{"compound": "Ru", "space_group": "P63/mmc", "system": "S adatom on the (0001) surface, unreconstructed vicinal (01-19) surface, alternating A and B steps, mean terrace width 10.5 Å, one S per 8.1 Å of step, S in an hcp site at the close-packed A step (square microfacet), bound to 2 step-edge and 1 terrace Ru atoms", "method": "GGA-PBEsol", "remark": "not checked against measurements; on a coarse k-mesh; may be a saddle", "energy relative to the most stable step site [eV]": 0.37}
{"compound": "Cu", "space_group": "Fm-3m", "system": "I adatom on the (100) surface, step-site I bonded to 2 edge Cu, non-reconstructed (9 -1 1) slab, steps ∥ [011], 11.4 Å terraces, 7.6 Å of step per adsorbate", "method": "GGA-PBEsol", "remark": "not checked against measurements; on a coarse k-mesh; may be a saddle", "energy relative to the most stable step site [eV]": 0.17}